Simulation summary

Ba2Sb2O7 (C2/m), on the lattice of Ba2As2O7 | r²SCAN | hole mass (harmonic mean over directions): 1.521 m_e
rhombohedral MgSnCl6 (R-3) | r²SCAN | hole mass (harmonic mean over directions): 1.089 m_e | shear modulus (Hill average): 21.15 GPa | Young's modulus (Hill average): 51.33 GPa | elastic constant C11: 50.72 GPa | elastic constant C12: 9.93 GPa
orthorhombic Ba2CdO3 (Pnma) | LAK | hole mass (harmonic mean over directions): 2.166 m_e
monoclinic Cu4Al2InBS8 (C2), ε_biax = +1% in the (001) plane, all other strains zero | PBEsol | hole mass (harmonic mean over directions): 0.731 m_e | energy relative to the unstrained cell: 2.066 meV/atom | mean in-plane stress, positive in tension: 2.042 GPa
Al7As4Sb3 (R3) | mTASK | hole mass (harmonic mean over directions): 0.291 m_e
cubic ordered Mg0.25Hg0.75S (P-43m) | r²SCAN | hole mass (harmonic mean over directions): 0.266 m_e | shear modulus (Hill average): 15.74 GPa | Young's modulus (Hill average): 43.35 GPa | elastic constant C11: 70.15 GPa | elastic constant C12: 53.01 GPa
PbMg5Se6 (C2/m) | r²SCAN | hole mass (harmonic mean over directions): 0.649 m_e | shear modulus (Hill average): 38.53 GPa | Young's modulus (Hill average): 95.99 GPa | Poisson's ratio (Hill average): 0.246 | longitudinal speed of sound in a polycrystal: 4.763 km/s
tetragonal Rb2AgBr7 (I4/mmm) | MS1 | hole mass (harmonic mean over directions): 0.655 m_e